DFT results

1. bare (100) face of TiN, surface Ti atom (bonded to 5 N, and to C of the adsorbate; level with the adsorbate-free surface's top heavy atom; one of 2 alike) beside intact adsorbed hexafluorobutadiene, adsorption density 0.86 nm⁻²: r2SCAN ΔSCF on r2SCAN+rVV10 geometries (remark: its lab check passed, but had no case like this; partly dissociated, with a bond stretched by over 18%; at best metastable, as a reacted form is lower) Ti 2p3/2 relative binding energy (substrate line set to zero) 0.20 eV, Ti 2p3/2 initial-state shift vs. the substrate line 0.19 eV, Ti 2p3/2 XPS shift due to final-state effects, measured from the substrate's own peak 0.01 eV
2. clean C54-TiSi2(001), surface Ti atom (bonded to 8 Si, and to C and Co of the adsorbate; level with the adsorbate-free surface's top heavy atom) beside reacted CoCp(CO)2 (split into C5H5Co (on Si and Ti), CO (on Ti) and CO (on Si and Ti)), adsorption density 0.64 nm⁻²: r2SCAN ΔSCF on r2SCAN+rVV10 geometries (remark: its lab check passed, but had no case like this; the thin slab distorts; the surface is metastable, as it has a lower form; other products may be lower) Ti 2p3/2 relative binding energy (substrate line set to zero) 0.27 eV, Ti 2p3/2 initial-state shift vs. the substrate line 0.45 eV, Ti 2p3/2 XPS shift due to final-state effects, measured from the substrate's own peak -0.18 eV